Simulation summary

| formula | space group | theory | result |
|---|---|---|---|
| thomsenolite (NaCaAlF6·H2O) | - | r2SCAN | computed Eg^dir 7.77 eV |
| Ag1 Cl6 Cs1 Os1 | C2 | r2SCAN+rVV10 | computed Eg^dir 0.45 eV; computed band gap with SOC 0.39 eV |